Calculated properties

O_i in an m-HfO2(001) stack with TaN(001) electrodes on both sides, 1.9 Å from the electrode's outer plane at interface 1, 7.5×10¹³ per cm² by LAK (remark: one site in one model; the defect moves or rebonds away from this site) => number of Bader electrons that the electrode gains from the defect 0.00, Bader charge of the O atom -1.33 e
La-for-Hf substitution in a monoclinic HfO2(010) stack with Pt(111) electrodes on both sides, 2.3 Å from the electrode's outer plane at interface 1, at a site bonded to 7 O, 9.4×10¹³ per cm² by DFT-HSE06 (remark: one site in one model; includes another atom's leaving its site; run without spin) => number of Bader electrons that the electrode gains from the defect -0.54, Bader charge of the La atom 2.09 e
F on O's site in a stack of amorphous HfO2 between TiN(001) electrodes, 4.5 Å from the electrode's outer plane at interface 1, in the amorphous HfO2, at a site bonded to 3 Hf, 8.6×10¹³ per cm² by DFT-HSE06 (remark: one site in one model) => number of Bader electrons that the electrode gains from the defect 0.51, length of the F atom's shortest bond, to Hf 2.1 Å, Bader charge of the F atom -0.80 e
substitutional N on the O site in the W(001)/orthorhombic Hf0.5Zr0.5O2/W(001) stack, 1.9 Å from the electrode's outer plane at interface 1, at a site bonded to 2 Hf + 1 W, 7.5×10¹³ per cm² by DFT-r2SCAN (remark: one site in one model) => number of Bader electrons that the electrode gains from the defect -0.22, length of the N atom's shortest bond, to W 1.91 Å, Bader charge of the N atom -1.61 e
interstitial N in a stack of orthorhombic Hf0.5Zr0.5O2 between TiN(111) electrodes with 5.6 more O per nm², 1.4 Å from the electrode's outer plane at interface 2, 6.3×10¹³ per cm² by LAK (remark: one site in one model; the defect moves or rebonds away from this site) => number of Bader electrons that the electrode gains from the defect -1.03, Bader charge of the N atom -1.79 e
O vacancy in an Ru(0001)–a-SiO2–Ru(0001) sandwich containing 1.1 surplus O atoms per nm², 1.8 Å from the electrode's outer plane at interface 2, at a site bonded to 2 Ru + 1 Si, 10.5×10¹³ per cm² by DFT-r2SCAN (remark: one site in one model) => number of Bader electrons that the electrode gains from the defect 0.54, shortest distance across the vacancy, Si-Ru 2.57 Å
interstitial oxygen in a stack of amorphous ZrO2 sandwiched between TiN(001) electrodes with 5.2 more O atoms per nm², 1.7 Å from the electrode's outer plane at interface 2, 8.6×10¹³ per cm² by DFT-PBEsol (remark: one site in one model) => number of Bader electrons that the electrode gains from the defect -0.95, Bader charge of the O atom -1.12 e
Al_Si in the W(110)/a-SiO2/W(110) stack with 1.8 excess O per nm², 3.0 Å from the electrode's outer plane at interface 1, in the amorphous SiO2, at a site bonded to 4 O, 8.8×10¹³ per cm² by DFT-HSE06 (remark: one site in one model; includes another atom's leaving its site) => number of Bader electrons that the electrode gains from the defect -0.49, Bader charge of the Al atom 2.58 e
interstitial O in a stack of amorphous Al2O3 between Mo(110) electrodes with 6.2 more O per nm², 3.5 Å from the electrode's outer plane at interface 1, in the amorphous Al2O3, 8.9×10¹³ per cm² by DFT-HSE06 (remark: one site in one model; the defect moves or rebonds away from this site) => number of Bader electrons that the electrode gains from the defect -1.02, length of the O atom's shortest bond, to Al 1.75 Å, Bader charge of the O atom -1.71 e
interstitial H in a stack of monoclinic HfO2(010) between Mo(110) electrodes with 5.6 more O per nm², 4.1 Å from the electrode's outer plane at interface 1, in the monoclinic HfO2, 9.4×10¹³ per cm² by DFT-HSE06 (remark: one site in one model; the defect moves or rebonds away from this site) => number of Bader electrons that the electrode gains from the defect -0.41, length of the H atom's shortest bond, to Hf 2.12 Å, Bader charge of the H atom -0.62 e
an O vacancy in a stack of monoclinic HfO2(010) between W(110) electrodes with 5.6 more O per nm², 1.8 Å from the electrode's outer plane at interface 1, at a site bonded to 2 Hf + 2 W, 9.4×10¹³ per cm² by DFT-r2SCAN (remark: one site in one model) => number of Bader electrons that the electrode gains from the defect 1.17, shortest distance across the vacancy, W-W 2.64 Å
interstitial O in a stack of amorphous HfO2 and amorphous SiO2 between TiN(001) electrodes with 1.7 more O per nm², 2.0 Å from the electrode's outer plane at interface 1 (with the amorphous HfO2), 8.6×10¹³ per cm² by DFT-HSE06 (remark: one site in one model; the defect moves or rebonds away from this site) => number of Bader electrons that the electrode gains from the defect -1.01, Bader charge of the O atom -1.36 e
interstitial oxygen in an a-Ta2O5 stack contacted on both sides by TiN(001) electrodes, 1.9 Å from the electrode's outer plane at interface 2, 8.6×10¹³ per cm² by DFT-PBEsol (remark: one site in one model) => number of Bader electrons that the electrode gains from the defect -0.67, Bader charge of the O atom -1.16 e
Cl-for-O substitution in a monoclinic HfO2(001) stack with TaC(001) electrodes on both sides, 2.3 Å from the electrode's outer plane at interface 1, at a site bonded to 2 Hf + 1 Ta, 7.5×10¹³ per cm² by DFT-HSE06 (remark: one site in one model) => number of Bader electrons that the electrode gains from the defect 0.51, Bader charge of the Cl atom -0.71 e
Mg-for-Hf substitution in a monoclinic HfO2(001) stack with Ti3AlC(001) electrodes on both sides, 2.9 Å from the electrode's outer plane at interface 1, at a site bonded to 6 O, 7.5×10¹³ per cm² by DFT-PBEsol (remark: one site in one model) => number of Bader electrons that the electrode gains from the defect -0.26, Bader charge of the Mg atom 1.74 e
F replacing O in amorphous ZrO2 between platinum (111) electrodes, 2.4 Å from the electrode's outer plane at interface 1, at a site bonded to 1 Pt + 3 Zr, 9.9×10¹³ per cm² by DFT-HSE06 (remark: one site in one model; run without spin) => number of Bader electrons that the electrode gains from the defect 0.37, Bader charge of the F atom -0.81 e